DFT results

* Ba4P2S (Cc), (22-1) surface: r2SCAN+rVV10 (remark: perhaps lowered by a distortion) specific surface energy 0.7 J m-2
* niobium nickel silicide NbNi6Si (Pm-3m, #221), (1 0 0) surface plane, spin polarization neglected: DFT-PBEsol specific surface energy 2.5 J m-2
* C15 CuBe2, (3 1 1) surface plane: DFT-r2SCAN specific surface energy 2.4 J m-2
* cesium protactinium oxide CsPa3O8 (Cmcm, #63), (0 1 0) surface plane: r2SCAN+rVV10 specific surface energy 0.2 J m-2
* CsRh2Sb2 (I4/mmm), (001) surface: r2SCAN+rVV10 specific surface energy 0.4 J m-2
* Ba2ScWO5N (I4mm, #107), (0 0 1) surface plane: DFT-r2SCAN (remark: may be polar) specific surface energy 1.2 J m-2
* VGeSi (P4/nmm, #129), (0 0 1) surface plane: DFT-r2SCAN specific surface energy 0.9 J m-2
* Mg4Co2TiO8 (I4/mmm), (114) surface: DFT-r2SCAN specific surface energy 1.5 J m-2